Calculations on a shorted metal-ferroelectric-metal structure of Pca2_1 Hf$_{0.5}$Zr$_{0.5}$O$_{2}$(001) with W(110) as top and bottom electrodes (8 cation planes thick, ordered alloy, bcc W strained to fit the film, abrupt single-domain model, polarization counted from cubic fluorite, with V in place of all the outermost cations and 1/2 O added for each outermost cation at its top interface) with LDA on r2SCAN+rVV10 geometries (remark: not checked against measurements; sensitive to spin) yield an interface-averaged electron Schottky barrier in the up-polarized state minus that in the down-polarized state of 0.02 eV.